DFT (r2SCAN) predicts that SnHf<sub>2</sub>B<sub>3</sub> (P-6m2, hexagonal) has a calculated energy gap of 0.0 eV.
an optimally tuned hybrid with spin-orbit coupling gives MgTeSe (P2<sub>1</sub>3, cubic) a calculated energy gap of 2.4 eV.